First-principles data

| compound | space group | case | functional | remark | closest copper–selenium distance, charge state +1 [Å] | Cu displacement from the ideal lattice site, charge state +1 [Å] | closest copper–selenium distance, charge state 0 [Å] | Cu displacement from the ideal lattice site, charge state 0 [Å] | closest copper–selenium distance, charge state -1 [Å] | Cu displacement from the ideal lattice site, charge state -1 [Å] |
|---|---|---|---|---|---|---|---|---|---|---|
| MgZn₃Se₄ | P-43m, cubic | Cu-on-Mg substitution (Cu_Mg), chemically ordered alloy | DD-RSH-CAM | this charge state isn't settled | 2.43 | 0.10 | 2.47 | 0.00 | 2.45 | 0.01 |